First-principles data

Task: estimate the G0W0@r²SCAN, before the exciton result for Sr6Y2Al4O15 (space group C2).
Answer: theoretical band gap by G0W0, before the exciton 6.63 eV